Within DFT-PBEsol, RbYSeTe (R3m) is found to have a formation energy of -1.56 eV per atom.
AlBP2 (R3m) was studied in PBEsol on HSE06 bands + spin-orbit coupling (remark: doubtful), where its c-axis electron mobility μ_n (300 K) equals 662.7 cm²/Vs, its p-type carrier mobility at 300 K (orientational average) equals 309.2 cm²/Vs, its 300 K ab-plane hole mobility μ_h equals 414.1 cm²/Vs and its μ_h along c at 300 K equals 99.32 cm²/Vs.
Within DFT (r2SCAN), Ba2ZrSnO6 (Fm-3m) (remark: doubtful: two programs disagree under PBEsol) is found to have a frequency of the lowest Γ-point optical mode (negative values denote imaginary frequencies) of 78.83 1/cm.
Within hybrid DFT (HSE06), ordered Cd0.75Zn0.25Se (Cm) is found to have a formation energy of -0.78 eV per atom.
CsYS2 (R-3m) was studied in SCAN, where its average volume per atom equals 29.0 Å³ per atom.
Within r2SCAN+D3(BJ), NbWSSe3 (P3m1) is found to have a frequency of the lowest Γ-point optical mode (negative values denote imaginary frequencies) of 22.63 1/cm.
Within PET-OMat-S (machine-learned potential), ordered Cd0.8Zn0.2S0.8Se0.2 (R3m) (under biaxial strain of +1.2% in the (0001) plane) is found to have a strain energy of 2.111 meV atom⁻¹ and an average of the two in-plane principal stresses (tension taken as positive) of 1.113 GPa.
Within r2SCAN+rVV10, 1T-GeI2 (under biaxial strain of +0.75% in the (0001) plane) (remark: without LO-TO splitting) is found to have a highest optical phonon frequency at Γ of 172 1/cm.